Calculated properties

- tetragonal double perovskite GaO6SbSr2, Si_Ga: DD-RSH-CAM transition level above valence band (+1/0) 4.61 eV, transition level below conduction band (+1/0) 0.01 eV
- wurtzite aluminium nitride (P63mc), Ca_Al-Be_Al associate: DFT-HSE06 (remark: the host may rearrange around Be_Al–Ca_Al(+1)) transition level above valence band (+1/0) 0.66 eV, transition level below conduction band (+1/0) 4.93 eV